With r2SCAN+rVV10, we obtain for the reaction B-C + H2 → B-H + H-C of one molecule with one B-C bond in amorphous SiBCN with 8% H (modelled as Si28B24N54C8H10) (at one 1.72 Å bond picked for a low transition state, with the attacked B bonded to 1 N and 2 C, and the leaving C to 4 B at angles of 87°, 109° and 119° to the bond, before the molecule comes) (remark: the glass is a bond-switching model) a partial charge of the attacked boron from Bader analysis of 1.93 e and a Bader charge on the leaving C atom of -2.48 e.
With r2SCAN+rVV10, we obtain for the reaction B-O + HF → B-F + H-O of one molecule with one B-O bond in Si28B6P4O75 model of BPSG with three B and two P for every 14 Si (at one 1.35 Å bond picked for a low product, with the attacked B bonded to 3 O, and the leaving O to 1 B and 1 Si at an angle of 134° to the bond, at the transition state) (remark: the glass is a bond-switching model; the attacked bond doesn't fully break) a partial charge of the attacked boron from Bader analysis of 2.44 e, a Bader charge on the leaving O atom of -1.54 e, a QTAIM charge of the molecule's F atom of -0.78 e and a Bader charge q(H) of the transferred atom of 0.68 e.